Calculated properties

r2SCAN+rVV10 predicts that ordered WTe<sub>1.5</sub>Se<sub>0.5</sub> (Pm) (remark: metallic, and in good metals electrons carry most of the heat) has a K/G of 1.75, a longitudinal speed of sound of 2.85 km/s, a transverse wave speed c<sub>T</sub> of 1.62 km/s, an average speed of sound of 1.80 km/s, a Debye temperature of 182 K and a minimum lattice thermal conductivity κ<sub>min</sub> of 0.39 W/(m K). In experiments on Ni2HfSn (Heusler, Fm-3m), the Debye temperature is 280 K. DFT (r2SCAN) predicts that Ni2HfSn (P63/mmc) (remark: metallic, and in good metals electrons carry most of the heat) has a K/G of 2.15, a longitudinal speed of sound of 4.93 km/s, a transverse wave speed c<sub>T</sub> of 2.64 km/s, an average speed of sound of 2.95 km/s, a Debye temperature of 351 K and a minimum lattice thermal conductivity κ<sub>min</sub> of 0.91 W/(m K).